Simulation summary

Ga2Al9InP6Sb6 (P1), middle pair / DFT (PBEsol) (remark: doubtful: the reference from which the result counts may be unsound) / binding energy Eb of the defect pair (negative for attraction): 0.096 eV
YSc6Se8 (I4/mmm), S substituting for Se (6-fold site), 1 in 16 / DFT-LDA / average DOS within approximately ±0.4 eV of the Fermi level: 0.466 states/eV per atom
PdIn2 (Fddd) / WC / average DOS within approximately ±0.4 eV of the Fermi level: 0.358 states/eV per atom
Co₈InZr₃ (No. 156) / SevenNet-0 (machine-learned potential) / formation enthalpy: -0.3 eV per atom
Cu₅Rh₃ (No. 166), neutral rhodium monovacancy, 32-atom cell, Rh-rich / r2SCAN meta-GGA / E_form: 1.2 eV
Al₅Ga₂InN₈ (No. 21) / DD-RSH-CAM / calculated largest spacing between adjacent energy levels near the Fermi level: 4.263 eV / calculated energy separation between the highest filled and lowest empty states: 4.263 eV
MgRh₂SiSnY (No. 12) / BEEF-vdW (remark: doubtful: it includes the strain energy of another functional's geometry) / formation enthalpy: -0.8 eV per atom
Mo₄V₅ (No. 139) / r2SCAN meta-GGA / formation enthalpy: -0.1 eV per atom